Simulation summary

Within PBEsol, a Ni-for-Zn substitution (site 3 of 3) in Ca$_{2}$Zn$_{4}$AlGe$_{3}$ [P$\bar{4}$m2] (1 in 16) is found to have an electronic density of states near the Fermi level (within about 0.4 eV) of 0.210 states/eV per atom. A neutral Fe monovacancy (next to 8 Fe) in TiFe$_{7}$ [Im$\bar{3}$m] (32-atom cell) was studied in r2SCAN (remark: doubtful), where its electronic density of states near the Fermi level (within about 0.4 eV) equals 0.678 states/eV per atom, its spin polarization near the Fermi level equals -49.11 %, its total spin moment per cell equals 61.16 μ_B and its maximum spin magnetic moment on a single atom equals 2.776 μ_B. An O-for-N substitution (site 1 of 6) in Hf$_{3}$Zr$_{4}$CN$_{6}$ [P1] (1 in 12) was studied in mBEEF, where its electronic density of states near the Fermi level (within about 0.4 eV) equals 0.289 states/eV per atom. A Mg-for-Mn substitution in L10 MnAl (1 in 16) was studied in HSE06, where its electronic density of states near the Fermi level (within about 0.4 eV) equals 0.383 states/eV per atom, its spin polarization near the Fermi level equals -29.80 %, its total spin moment per cell equals 55.62 μ_B and its maximum spin magnetic moment on a single atom equals 4.134 μ_B. Within LDA, a Hf-for-Ti substitution in Ti$_{2}$Pt$_{3}$Ni$_{3}$ [Pmmm] (1 in 8) is found to have an electronic density of states near the Fermi level (within about 0.4 eV) of 0.587 states/eV per atom. Ti$_{6}$TaIn$_{5}$ [Cmmm] was studied in HSE06, where its electronic density of states near the Fermi level (within about 0.4 eV) equals 0.636 states/eV per atom. Within AM05, a Pt-for-Co substitution in SrCoRuGe$_{2}$ [I$\bar{4}$m2] (1 in 5) is found to have an electronic density of states near the Fermi level (within about 0.4 eV) of 0.483 states/eV per atom. Within optB88-vdW, a neutral Sr monovacancy (next to 4 Ga and 12 Zn) in Sr$_{3}$Zn$_{8}$Ga$_{3}$ [P$\bar{1}$] (28-atom cell) is found to have an electronic density of states near the Fermi level (within about 0.4 eV) of 0.382 states/eV per atom. As substituting for N in TaMoN [P4/nmm] (6.25% As) was studied in r2SCAN, where its electronic density of states near the Fermi level (within about 0.4 eV) equals 0.279 states/eV per atom. A Cu-for-Co substitution in CoSn$_{2}$ [I4/mcm] (1 in 8) was studied in r2SCAN, where its electronic density of states near the Fermi level (within about 0.4 eV) equals 0.480 states/eV per atom. Within PBEsol, TaRh$_{2}$Zn [I4/mmm] is found to have an electronic density of states near the Fermi level (within about 0.4 eV) of 0.329 states/eV per atom. A neutral B interstitial in WPdNi$_{2}$Ge$_{2}$ [P4mm] (24-atom cell) was studied in r2SCAN, where its electronic density of states near the Fermi level (within about 0.4 eV) equals 0.606 states/eV per atom. Within PBEsol, an As-for-Ge substitution in Cu$_{5}$Ge [R32] (1 in 4) is found to have an electronic density of states near the Fermi level (within about 0.4 eV) of 0.299 states/eV per atom. A Zn-for-Si substitution in MgNi$_{2}$Si$_{2}$ [I4/mmm] (1 in 10) was studied in LDA, where its electronic density of states near the Fermi level (within about 0.4 eV) equals 0.467 states/eV per atom. LaHfNbN$_{3}$ [P2$_{1}$/m] was studied in PBEsol, where its electronic density of states near the Fermi level (within about 0.4 eV) equals 0.334 states/eV per atom, its arithmetic mean of the Voigt and Reuss shear moduli equals 124.2 GPa, its aggregate Young's modulus Y (VRH) equals 315.2 GPa, its ν$_{H}$ equals 0.269, its longitudinal wave speed c$_{L}$ in a polycrystal equals 6.373 km s⁻¹ and its S-wave velocity of the polycrystalline material equals 3.585 km s⁻¹. Within N12, PtCu4Ni2 [P-1] is found to have an electronic density of states near the Fermi level (within about 0.4 eV) of 0.802 states/eV per atom. Within PBEsol, Ba5Ga2Sb [Fmmm] is found to have an electronic density of states near the Fermi level (within about 0.4 eV) of 0.945 states/eV per atom. A Ti-for-Al substitution in NiAs-type AlP (1 in 18) was studied in mBEEF, where its electronic density of states near the Fermi level (within about 0.4 eV) equals 0.133 states/eV per atom. Within v2-sregTM, ZrPtGa [P6$_{3}$/mmc] is found to have an electronic density of states near the Fermi level (within about 0.4 eV) of 0.599 states/eV per atom. Within r2SCAN-L, Ta$_{4}$N$_{5}$ [I4/m] is found to have an electronic density of states near the Fermi level (within about 0.4 eV) of 0.195 states/eV per atom. Ta substituting for Hf (site 2 of 3) in Hf3TiIn [Cmcm] (16.7% Ta) was studied in r2SCAN, where its electronic density of states near the Fermi level (within about 0.4 eV) equals 0.885 states/eV per atom. Within TASK, Hf$_{3}$Ta$_{2}$S$_{3}$Se$_{7}$ [P3m1] is found to have an electronic density of states near the Fermi level (within about 0.4 eV) of 0.274 states/eV per atom. A neutral Ni-on-Bi antisite in NiPtBi$_{2}$O$_{8}$ [P2/m] (24-atom cell) was studied in r2SCAN+rVV10, where its electronic density of states near the Fermi level (within about 0.4 eV) equals 0.420 states/eV per atom, its spin polarization near the Fermi level equals -3.68 %, its total spin moment per cell equals 4.52 μ_B and its maximum spin magnetic moment on a single atom equals 1.396 μ_B. Within LDA, a neutral Ti monovacancy in TiV$_{2}$Ir [P4$_{2}$/mmc] (32-atom cell) is found to have an electronic density of states near the Fermi level (within about 0.4 eV) of 0.914 states/eV per atom.